DFT results

When oxygen-vacancy–sulfur complex near the interface of an amorphous Al2O3 film on amorphous SiO2 (0.6 angstroms inside the Al2O3 (amorphous) from interface 1) is calculated with HISS (remark: one site in one model; a metastable level in HSE06; includes a wider rearrangement of the stack; its depth differs with its charge; the same calculation in HSE06 missed its lab check), the transition level above valence band of amorphous Al2O3 (+2/+1) is 2.30 eV.